Calculated properties

Within DFT (r2SCAN), an O atom (bonded to 3 Ga; 2.96 Å from the defect) at an O vacancy holding one H (charge -1; as H on metal; the missing O was bonded to 3 Ga; nearest metals Ga at 1.5 Å, Ga at 1.7 Å, Ga at 2.0 Å, Ga at 3.1 Å and Ga at 3.3 Å) in a-Ga2O3 (remark: not checked against measurements; a learned potential made the glass; metals trap two of the electrons; without the cell's charged background, about 0.2 eV higher per unit of positive charge; with the core hole its sign may differ) is found to have an initial-state O 1s binding-energy shift (relative to its element's mean in the defect-free film) of -0.82 eV and an initial-state O 1s binding-energy shift (relative to the same atom without the defect) of -0.38 eV.

Within DFT (r2SCAN), an O atom (bonded to 3 Ga; 2.73 Å from the defect) at interstitial H (charge -1; as H on metal; nearest metals Ga at 1.6 Å, Zn at 1.7 Å, Zn at 2.7 Å, Ga at 2.7 Å and Ga at 3.2 Å) in amorphous Ga-Zn-O with Ga:Zn = 1:1 (remark: not checked against measurements; a learned potential made the glass; usually not the lowest form at this charge; includes a lasting rearrangement of the glass; without the cell's charged background, about 0.2 eV higher per unit of positive charge; with the core hole its sign may differ) is found to have an initial-state O 1s binding-energy shift (relative to its element's mean in the defect-free film) of 0.67 eV and an initial-state O 1s binding-energy shift (relative to the same atom without the defect) of -0.12 eV.